Computed values

[r²SCAN+rVV10 with independent particles and HSE06's gap] Cl2 Nb1 O1 (#70), gap: HSE06, wavelength: 420, thickness: 500: absorption coefficient at 420 nm = 0.26 per μm, theoretical maximum solar cell efficiency for a film 500 nm thick = 11.5 %, independent-particle electronic dielectric constant = 4.82